DFT results

SmCo2Ge2 (space group I4/mmm) | r2SCAN (remark: doubtful: the cells may be in different spin or electronic states, so their differences needn't come from the stated change) | net spin moment: 1.11 μB/atom
MgSc2O4 (space group I4/mmm) | r2SCAN | atomic volume: 10.8 Å^3/atom